Calculated properties

[SevenNet-l3i5+D3(BJ) (machine-learned potential)] BiSb₃Te₆ [Cm], 2D form, 1 ML: energy of cleavage = 0.45 J/m²
[PBE] AlCu [P-1]: a-axis lattice constant = 4.116 Å, unit cell dimension b = 6.385 Å, lattice constant c = 6.390 Å
[PET-OMAD-S (machine-learned potential)] Na₆AsPS₄Se₄ [P1]: B_0 = 24 GPa
[r2SCAN] Cu₂AgPt [Pmm2], (1 1 0) slab, 4.4 Å slab (remark: doubtful): electronic density of states near the Fermi level (within about 0.2 eV) = 0.463 states/eV per atom
[PBEsol] GaAl7N6P2 [P1], neutral Al interstitial, 32-atom cell, from the pure elements (remark: doubtful: it includes the strain energy of another functional's geometry): formation enthalpy = 2.50 eV
[MACE-MPA-0 (machine-learned potential)] ordered MgZnSn₀.₅Si₀.₅O₄ [Imm2]: formation energy per atom = -2.21 eV/atom
[PBEsol] Nb₂Hf₃C₅ [R3̄m], point defect Sc(Hf) (site 1 of 2), Sc doping level: 11.1%: electronic density of states near the Fermi level (within about 0.4 eV) = 0.278 states/eV per atom
[PET-OMat-S (machine-learned potential)] Ga₃AsSb₂ [I4̄m2]: volume per atom = 27.9 Å^3/atom